DFT results

| Compound | Space group | Functional | Remark | Energy of mixing from In2NP and Al2NP in the Pmc21 structure [meV/atom] |
|---|---|---|---|---|
| monoclinic Al₅In₃N₄P₄ | Cm | PBE+D3(BJ) | doubtful: it includes the strain energy of another functional's geometry | 73.61 |